We ran rev-vdW-DF2 on a bilayer of GaSe-type GaInSe2 (Se-Ga-In-Se from the bottom) in AbbA CaaC stacking (sites lettered from the bottom, anions in capitals) (remark: not checked against measurements) and found that its out-of-plane potential difference (top minus bottom, in vacuum) is -359.6 mV, its rigid-layer shear mode frequency is 12.5 cm-1 and its rigid-layer breathing mode frequency is 23.7 cm-1.